DFT results

P on Si's site next to a vacancy of Zr in ZrSiO4 (I41/amd) (charge -1, C1 symmetry) was studied in PBEsol at r2SCAN's lattice, where its average distance between the defect P atom and 2 neighboring O atoms equals 1.517 Å and its O-O bond distance at the defect site equals 1.473 Å.